Computed values

Os substituting for Al in wurtzite AlN (charge +3, spin 1, about C3v symmetry, nucleus: Al with 4 N at 1.84 to 2.03 Å, 3.1 Å from the atom with the most spin, mean of 3 alike) was studied in DD-PBE0 on HSE06 geometries (remark: the isotropic part lacks core polarization), where its a_iso(²⁷Al) equals 8.98 MHz and its b(²⁷Al) = (A∥ − A_iso)/2 equals 1.76 MHz.